Calculated properties

Q: What does r2SCAN+rVV10 give for the reaction Si-H + CH3OH → Si-OCH3 + H2 of one molecule with one Si-H bond in a-SiC:H with 42 at.% H (modeled as Si<sub>40</sub>C<sub>44</sub>H<sub>60</sub>) (at one 1.48 Å bond picked as typical, with the attacked Si bonded to 1 H, 1 C and 2 Si, and the leaving H to 1 Si, before the molecule comes) (remark: the glass is a bond-switching model)?
A: The Bader charge of the attacked Si is 1.09 e and the Bader charge of the leaving H is -0.66 e.

Task: estimate the r2SCAN+rVV10 result for the reaction Si-Si + HCl → Si-Cl + H-Si of one molecule with one Si-Si bond in hydrogenated amorphous silicon (a-Si:H) containing 10% hydrogen (H<sub>12</sub>Si<sub>108</sub> supercell) (at one 2.29 Å bond picked as typical, with the attacked Si bonded to 1 H and 3 Si, and the leaving Si to 4 Si at angles of 103°, 113° and 123° to the bond, in the product) (remark: a learned potential made the glass; other bonds change too; the attacked bond doesn't fully break).
Answer: Bader charge of the attacked Si 0.76 e, Bader charge of the leaving Si -0.09 e, Bader charge of the molecule's Cl -0.72 e and Bader charge of the transferred H -0.74 e